First-principles data

SiO2(101) (α-cristobalite, 4.9 single silanols/nm²), reaction O-SiMe(OMe)2* + H2O → O-SiMe(OH)(OMe)* + MeOH (co-reactant's ligand exchange; following O-H* + SiMe(OMe)3 → O-SiMe(OMe)2* + MeOH; the grafted Si is bonded to one O of the surface), calculated in a cell of 1.63 square nanometers; r2SCAN+rVV10 (remark: not checked against measurements); initial-state adsorption energy ΔE_ads (negative if energetically favourable) -0.76 eV; reaction energy with reactants and products at infinite separation 0.08 eV; E(separated products) − E(separated reactants) at the best site found -0.05 eV; E(adsorbed products before desorption) − E(separated reactants) -0.76 eV; energy cost of releasing the product molecule from the surface into the gas phase 0.85 eV
β-Si3N4(0001) with respective NH2 and NH surface densities of 6.0 and 6.0 nm⁻², reaction N-H* + BEt3 → N-BEt2* + C2H6 (first ligand exchange), calculated in a cell of 1.50 square nanometers; r2SCAN+rVV10 (remark: not checked against measurements); initial-state adsorption energy ΔE_ads (negative if energetically favourable) -0.96 eV; reaction energy with reactants and products at infinite separation -1.48 eV; E(adsorbed products before desorption) − E(separated reactants) -1.70 eV; energy cost of releasing the product molecule from the surface into the gas phase 0.22 eV
Si(100)(2×1) with two F atoms per dimer (one on each Si), etch step CF3(g) → CF3 (on the site's neighbour Si), with none of the surface's bonds parted (the first reaction of CF3• near the Si-Si back bond of (*Si)2(*SiF)SiF), computational cell spanning 1.18 nm² in the surface plane; r2SCAN+rVV10 (remark: not checked against measurements); binding energy of the reactant to the surface (negative if bound) -0.30 eV; energy of the product state with respect to the non-interacting reactants -0.27 eV
Ge(100)(2×1) with two Br atoms per dimer (one on each Ge), etch step (*Ge)2(*GeBr)GeBr + H2O(g) → (*Ge)2(*GeBr)Ge(OH) + HBr(g) (H2O replacing Br), computational cell spanning 1.28 nm² in the surface plane; r2SCAN+rVV10 (remark: not checked against measurements); binding energy of the reactant to the surface (negative if bound) -0.52 eV; ΔE_rxn with reactants and products at infinite separation 0.70 eV; ΔE_rxn from isolated reactants to adsorbed products (before desorption) 0.41 eV; energy required to desorb the volatile reaction product 0.28 eV
bare (10-10)-oriented AlN substrate, etch step CH2F2(g) → CH2 (on 1 N) + 2 F (each on 1 Al), with the surface's Al-N formed, and Al-N parted (CH2F2 breaking its C-F bond), computational cell spanning 0.93 nm² in the surface plane; RPBE//r2SCAN+rVV10 (remark: not checked against measurements; crowded by its periodic images); binding energy of the reactant to the surface (negative if bound) -0.16 eV; energy of the product state with respect to the non-interacting reactants -4.73 eV
clean Si(001) 2×1, reaction SnH4(g) → SnH3* + H* (dissociative adsorption) at the two atoms of one dimer (bare Ge and bare Ge), cell cross-section 2.36 nm² parallel to the surface; r2SCAN+rVV10 (remark: not checked against measurements); binding energy before reaction (negative if bound) -0.70 eV
fluorinated wurtzite ZnO(10-10), with 11.9 F per nm², ligand transfer F* + TaCl5 → Cl* + TaFCl4, which hands Cl to a top Zn atom (originally bonded to 4 F and 1 O), 1.34 nm² cell; rev-vdW-DF2//r2SCAN+rVV10 (remark: not checked against measurements; the surface is metastable, as it has a lower form); initial-state adsorption energy E_ads (negative values indicate binding) -1.37 eV; ΔE (separated reactants → separated products) -0.80 eV; energy of reaction from the isolated reactants to the adsorbed products, without desorption -1.60 eV; reaction energy of the product desorption step 0.80 eV
α-phase Al2O3(0001) surface after hydroxylation, with an areal density of bridging OH of 15.3 nm⁻², reaction O-SiMe3* + WF6 → O-WF5* + SiMe3F (inhibitor's displacement; following O-H* + SiMe3(NMe2) → O-SiMe3* + HNMe2; the grafted Si is bonded to one O of the surface), cell cross-section 1.37 nm² parallel to the surface; HSE06-D3(BJ)//r2SCAN+rVV10 (remark: not checked against measurements); binding energy before reaction (negative if bound) -0.51 eV; energy of the separated products relative to the separated reactants, at the best site found -1.11 eV
bare monoclinic HfO2(001), etch step *HfBr2 + HBr(g) → *HfBr2-Br + H (on 1 O), where Br is shared with Hf (HBr splitting its H-Br bond; once the site has reacted with 2 HBr), 1.06 nm² cell; rev-vdW-DF2//r2SCAN+rVV10 (remark: not checked against measurements; the surface is metastable, as it has a lower form); initial-state adsorption energy E_ads (negative values indicate binding) -0.26 eV
otherwise H-passivated 4H-SiC(0001), reaction PH3(g) → PH2* + H* (dissociative adsorption) at two neighbouring top atoms (bare Si and bare Si), cell cross-section 0.98 nm² parallel to the surface; ωB97M-V//r2SCAN+rVV10 (remark: not checked against measurements; its electronic state is in doubt); binding energy before reaction (negative if bound) -1.30 eV; overall reaction energy, from the separated reactants to the product -3.72 eV
MgO (100) surface, no adsorbates, ligand transfer O* + MoF6 → O-MoF5* + F*, which hands F to a top Mg atom (originally bonded to 5 O), simulation cell with a 1.41 nm² cross-section parallel to the surface; rev-vdW-DF2//r2SCAN+rVV10 (remark: not checked against measurements); initial-state adsorption energy E_ads (negative values indicate binding) -1.87 eV
H-covered InN(0001), reaction NH3(g) + H* → NH2* + H2(g) (exchange with a surface group; the molecule's H atom bonds to the surface group's H atom, and the rest of the molecule stays on the surface) at a surface In atom, H on three top atoms in four, 1.30 nm² cell; RPBE//r2SCAN+rVV10 (remark: not checked against measurements); binding energy before reaction (negative if bound) -0.98 eV; energy of the separated products relative to the separated reactants -0.14 eV; energy of reaction from isolated reactants to adsorbed products, before any product desorbs -0.06 eV; E_des (product) -0.08 eV
bixbyite-phase In2O3(111) with a hydroxyl coverage of 3.4 bridging OH per nm², reaction O-InMe2* + N2O → O-InMe(OMe)* + N2 (oxidant's insertion; following O-H* + InMe3 → O-InMe2* + CH4; the grafted In is bonded to one O and one OH of the surface), calculated in a cell of 1.78 square nanometers; RPBE//r2SCAN+rVV10 (remark: not checked against measurements); initial-state adsorption energy ΔE_ads (negative if energetically favourable) 0.24 eV; reaction energy with reactants and products at infinite separation -2.27 eV; E(adsorbed products before desorption) − E(separated reactants) -2.15 eV; energy cost of releasing the product molecule from the surface into the gas phase -0.11 eV
Pt(111), with a quarter layer of O in fcc hollows (2×2), etch step *Pt + *OH + HCl(g) → *Pt-Cl + H2O(g) (HCl turning OH into H2O; once the site has reacted with 1 HCl), 1.07 nm² cell; r2SCAN+rVV10 (remark: not checked against measurements; its electronic state is in doubt); initial-state adsorption energy E_ads (negative values indicate binding) -0.43 eV; ΔE (separated reactants → separated products) -0.97 eV; E_rxn at the best site found, isolated reactants to isolated products -1.03 eV; energy of reaction from the isolated reactants to the adsorbed products, without desorption -1.86 eV; reaction energy of the product desorption step 0.89 eV
GeO2(110) (rutile, P4_2/mnm, clean surface), etch step Cl2(g) → Cl (on 1 Ge) + Cl (on 1 O) (Cl2 breaking its Cl-Cl bond), computational cell spanning 1.07 nm² in the surface plane; rev-vdW-DF2//r2SCAN+rVV10 (remark: not checked against measurements; sensitive to the slab's thickness); binding energy of the reactant to the surface (negative if bound) -0.53 eV; energy of the product state with respect to the non-interacting reactants -0.53 eV
GaN(10-10) slab whose top Ga atoms each carry one NH2 and whose top N atoms each carry one H, reaction N-H* + GaCl3 → N-GaCl2* + HCl (first ligand exchange), calculated in a cell of 0.99 square nanometers; r2SCAN+rVV10 (remark: not checked against measurements); initial-state adsorption energy ΔE_ads (negative if energetically favourable) -2.44 eV; reaction energy with reactants and products at infinite separation -1.02 eV; E(separated products) − E(separated reactants) at the best site found -1.37 eV; E(adsorbed products before desorption) − E(separated reactants) -2.66 eV; energy cost of releasing the product molecule from the surface into the gas phase 1.64 eV
otherwise adsorbate-free GaP(110), reaction H2(g) + Cl* → H* + HCl(g) (exchange with a surface group; the molecule's H atom bonds to the surface group's Cl atom, and the rest of the molecule stays on the surface) at a surface Ga atom, one P neighbour carrying H, 1.25 nm² slab cell; rev-vdW-DF2//r2SCAN+rVV10 (remark: not checked against measurements; includes a rearrangement of the surface; that state lies past the path's highest saddle); initial-state adsorption energy ΔE_ads (negative if energetically favourable) -0.11 eV